Simulation summary

Ru2Ir9Co [P4/mmm]
functional: r²SCAN
a-axis length: 3.823 Å
c-axis length: 11.45 Å
density ρ: 19.75 g/cm3
average nearest-neighbor distance: 2.688 Å
shortest bond length from Co to its first coordination sphere: 2.689 Å
longest Co–X distance (X = first-shell neighbor): 2.703 Å

Pd3Al [P6_3/mmc, no. 194]
functional: HSE06
D(E) averaged from about 0.2 eV below to about 0.2 eV above EF: 0.288 states/eV per atom
second-order elastic constant C11: 221.5 GPa
second-order elastic constant C12: 150.2 GPa
second-order elastic constant C13: 135.2 GPa
second-order elastic constant C33: 275.8 GPa
second-order elastic constant C44: -6.84 GPa

Pt7Al [Fm-3m, no. 225], uniaxially strained by +1% along [111]
functional: HSE06
calculated bandgap energy: 0.00 eV

CdMg2ZnS4 [P3m1, no. 156], P3m1 configuration, 40% heteroatomic pairs
functional: SCAN+rVV10
remark: doubtful: it includes the strain energy of another functional's geometry
energy per atom referenced to the P3m1-ordered phase with 20% unlike pairs: 0.071 meV per atom

NiSn [C2/m]
functional: MACE-MPA-0 (machine-learned potential)
formation enthalpy: -0.24 eV/atom
expt.: NiSn (phase not stated): formation enthalpy = -62.7 kJ/mol (298 K)

Sb4Te3 [R-3m, no. 166], uniaxially strained by +1.2% along [0001]
functional: r2SCAN+D3(BJ)
E(ε) − E(0): 0.345 meV per atom
uniaxial stress (+ tensile, − compressive): 0.298 GPa

Mg2TiO4 [I4/mmm, no. 139]
functional: RPA@r2SCAN
formation enthalpy: -2.74 eV/atom
expt.: Mg2TiO4 (Fd-3m): formation enthalpy = -3.2056 eV/atom (298 K)

W2CrTe4Se2 [P3m1], spins alternating (10-10) planes
functional: BEEF-vdW
D(E) averaged from about 0.4 eV below to about 0.4 eV above EF: 0.364 states/eV per atom
maximum atom-resolved spin moment: 2.148 μB